* Zn3Al2P4 (P-42c): r2SCAN density ρ 3.63 g/cm^3, energy relative to competing phases 105 meV atom⁻¹, cohesive energy 3.18 eV atom⁻¹, electronic DOS g(E$_{F}$) 0.01 per eV per atom
* thallium hafnium oxide Tl$_{2}$HfO$_{3}$ (No. 62): r2SCAN density ρ 9.90 g/cm^3, energy relative to competing phases 8 meV atom⁻¹, cohesive energy 5.40 eV atom⁻¹
* CuPN2 (I-42d): r2SCAN+rVV10 density ρ 5.36 g/cm^3, energy relative to competing phases -14 meV atom⁻¹, cohesive energy 4.64 eV atom⁻¹
* Fe-Be compound Fe$_{2}$Be (No. 140): r2SCAN density ρ 6.55 g/cm^3, energy relative to competing phases 57 meV atom⁻¹, cohesive energy 4.44 eV atom⁻¹, electronic DOS g(E$_{F}$) 0.50 per eV per atom
* SiC (No. 36): r2SCAN density ρ 3.19 g/cm^3, energy relative to competing phases 36 meV atom⁻¹, cohesive energy 6.41 eV atom⁻¹ [experiment: SiC (phase not stated): density 3.2 g/cm³ (fiber), cohesive energy 1227 kJ/mol (0 K)]
* cobalt nickel gallium germanide CoNi$_{3}$GaGe$_{3}$ (No. 6): r2SCAN density ρ 8.23 g/cm^3, cohesive energy 4.37 eV atom⁻¹, electronic DOS g(E$_{F}$) 0.307 per eV per atom
* Cm2MoO6 (P212121): r2SCAN+U density ρ 9.26 g/cm^3, energy relative to competing phases 54 meV atom⁻¹
* Ac-Ta-Ru compound AcTa$_{2}$Ru$_{3}$ (No. 123): r2SCAN density ρ 13.34 g/cm^3, energy relative to competing phases 97 meV atom⁻¹, cohesive energy 6.66 eV atom⁻¹, electronic DOS g(E$_{F}$) 0.51 per eV per atom
* Ti-Cu-Au compound Ti$_{3}$CuAu$_{2}$ (No. 51): PBEsol density ρ 10.81 g/cm^3, energy relative to competing phases 55 meV atom⁻¹, electronic DOS g(E$_{F}$) 0.82 per eV per atom
* Sr-Ni-In compound SrNi$_{2}$In$_{2}$ (No. 12): r2SCAN density ρ 6.76 g/cm^3, cohesive energy 3.46 eV atom⁻¹, electronic DOS g(E$_{F}$) 0.634 per eV per atom
* calcium tantalum nitride Ca$_{2}$Ta$_{3}$N$_{6}$ (No. 12): r2SCAN density ρ 8.29 g/cm^3, energy relative to competing phases 26 meV atom⁻¹, cohesive energy 6.55 eV atom⁻¹, electronic DOS g(E$_{F}$) 0.22 per eV per atom
* Hg6Si2O7 (C2/m): r2SCAN density ρ 8.89 g/cm^3, energy relative to competing phases -38 meV atom⁻¹, cohesive energy 3.52 eV atom⁻¹ [experiment: density 9.4 g/cm³ (edgarbaileyite, directly measured)]
* AcBiO2Te (I4mm): r2SCAN+rVV10 density ρ 8.93 g/cm^3, cohesive energy 5.03 eV atom⁻¹
* Y$_{11}$W$_{12}$SiO$_{48}$ (No. 1): r2SCAN+U density ρ 7.11 g/cm^3, energy relative to competing phases 89 meV atom⁻¹
* calcium rhenium oxide CaReO$_{4}$ (No. 141): r2SCAN density ρ 5.40 g/cm^3, energy relative to competing phases 92 meV atom⁻¹, cohesive energy 5.77 eV atom⁻¹
* erbium zinc selenide Er$_{2}$ZnSe$_{4}$ (No. 166): r2SCAN density ρ 6.43 g/cm^3, energy relative to competing phases 37 meV atom⁻¹
* Na$_{9}$O$_{3}$(PO$_{4}$) (No. 115): PBEsol density ρ 2.13 g/cm^3
* Rb3Nb8O12 (I4/mmm): PBEsol density ρ 5.90 g/cm^3, energy relative to competing phases 70 meV atom⁻¹, electronic DOS g(E$_{F}$) 0.27 per eV per atom
* TlBa$_{2}$SbO$_{6}$ (No. 12): r2SCAN density ρ 7.74 g/cm^3, energy relative to competing phases -46 meV atom⁻¹, cohesive energy 4.69 eV atom⁻¹
* Sr$_{4}$Sc$_{2}$O$_{6}$Te (No. 139): r2SCAN+rVV10 density ρ 4.91 g/cm^3, energy relative to competing phases -1 meV atom⁻¹, cohesive energy 6.01 eV atom⁻¹
* Li$_{2}$Ba$_{4}$OF$_{8}$ (No. 123): r2SCAN density ρ 4.85 g/cm^3, energy relative to competing phases 76 meV atom⁻¹, cohesive energy 5.08 eV atom⁻¹
* Mn-Fe-Al compound MnFe$_{3}$Al$_{2}$ (No. 65): r2SCAN density ρ 6.04 g/cm^3, energy relative to competing phases 66 meV atom⁻¹, cohesive energy 4.23 eV atom⁻¹, electronic DOS g(E$_{F}$) 0.47 per eV per atom
* Mo8RuZn (C2/m): r2SCAN density ρ 10.13 g/cm^3, energy relative to competing phases 68 meV atom⁻¹, cohesive energy 5.25 eV atom⁻¹, electronic DOS g(E$_{F}$) 0.59 per eV per atom
* MnGe$_{2}$O$_{6}$ (No. 136): r2SCAN+U+rVV10 density ρ 5.91 g/cm^3, energy relative to competing phases 0 meV atom⁻¹